Ru(0001) (clean) vs. a-HfO₂ (6.7 OH nm⁻²), initial uptake of tetrakis(dimethylamido)hafnium after the inhibitor 1,2,4-triazole (100 Pa; a layer with a one-molecule gap in each cell wherever it stays), precursor at 10 Pa; transition-state theory on r2SCAN+rVV10 (no better than guessing on published processes) (remark: this method missed its lab check on sticking probabilities; first steps on ideal surfaces, not a film's selectivity; one patch of a glass that a learned potential made; the limits are for a further step that takes 1 s or no time; this approach missed its lab check on selectivity; uptake on Ru(0001) is rough); lower estimate of log10 of the relative uptake rate, Ru(0001) vs. HfO₂, at T = 150 °C: 0.0; upper bound on log10 of the uptake-rate ratio, Ru(0001) to HfO₂, at 150 °C: 3.2